First-principles data

r²SCAN+rVV10 predicts that IrBr2Cl6 (space group #15) has a valence-band separation Ev1 − Ev2 within the VBM spin channel of 0.07 eV. r²SCAN+U predicts that RbV2MoO8 (space group #2) has a valence-band separation Ev1 − Ev2 within the VBM spin channel of 1.30 eV. r²SCAN gives CaPtIrO6 (space group #163) a valence-band separation Ev1 − Ev2 within the VBM spin channel of 0.07 eV. r²SCAN predicts that Na2BaRuF8 (space group P2/m) has a valence-band separation Ev1 − Ev2 within the VBM spin channel of 0.71 eV. r²SCAN+U predicts that Pb8Fe3F24 (space group #2) has a valence-band separation Ev1 − Ev2 within the VBM spin channel of 2.41 eV and an E_VBM − E_VBM(opposite spin) of 1.81 eV. r²SCAN+rVV10 gives Li2Pb3USe6 (space group #12) a valence-band separation Ev1 − Ev2 within the VBM spin channel of 0.19 eV. r²SCAN+rVV10 gives 2H-NbS2 (space group P63/mmc) a valence-band separation Ev1 − Ev2 within the VBM spin channel of 0.00 eV. r²SCAN gives Sr2Ti2As2OF2 (space group #139) a valence-band separation Ev1 − Ev2 within the VBM spin channel of 0.00 eV. r²SCAN predicts that Ba3ZnPu2O9 (space group #164) has a valence-band separation Ev1 − Ev2 within the VBM spin channel of 0.01 eV. r²SCAN+rVV10 predicts that TlOsH2Br8 (space group #12) has a valence-band separation Ev1 − Ev2 within the VBM spin channel of 0.06 eV. r²SCAN+U gives Ba2CuMo2F14 (space group C2/c) a valence-band separation Ev1 − Ev2 within the VBM spin channel of 0.00 eV and an E_VBM − E_VBM(opposite spin) of 0.61 eV. r²SCAN+U predicts that LiGa4VO8 (space group C2/m) has a valence-band separation Ev1 − Ev2 within the VBM spin channel of 0.10 eV. r²SCAN predicts that LiAgNp2O2Te2 (space group #115) has a valence-band separation Ev1 − Ev2 within the VBM spin channel of 0.00 eV. r²SCAN gives BiTi4S8 (space group C2) a valence-band separation Ev1 − Ev2 within the VBM spin channel of 0.10 eV. r²SCAN+U gives Sr3FeSbO7 (space group #107) a valence-band separation Ev1 − Ev2 within the VBM spin channel of 0.66 eV. r²SCAN+U predicts that CaV5O7 (space group #11) has a valence-band separation Ev1 − Ev2 within the VBM spin channel of 0.00 eV.